Compound; Symmetry; Theory; Specific heat at constant volume at 298 K [J/g·K]
ordered inverse spinel In2MgO4; P4122; r2SCAN meta-GGA; 0.427
β-AgGaO2; -; r2SCAN meta-GGA; 0.384
Cr2CuO8Sr; P-1; r2SCAN meta-GGA; 0.572
LiNdGeO4; Pbcn; r2SCAN meta-GGA; 0.455
AlAsO4; P3121; r2SCAN meta-GGA; 0.600
O7Si2SrZr; C2; r2SCAN meta-GGA; 0.538
AgCuF6Ni; P-31c; r²SCAN+U; 0.563
BiGaIn2S6; P21/m; r²SCAN+rVV10; 0.326